Simulation summary

LAK on r²SCAN geometries gives an O atom (bonded to 3 Ga; 3.46 Å from the defect) at interstitial H (charge -1; as H on metal; nearest metals Ga at 1.6 Å, Ga at 1.8 Å, Ga at 3.3 Å, Ga at 3.3 Å and Ga at 3.4 Å) in glassy Ga2O3 (remark: such values missed their lab check; a learned potential made the glass; usually not the lowest form at this charge) a quadrupole coupling C_Q of ¹⁷O of 5.23 MHz.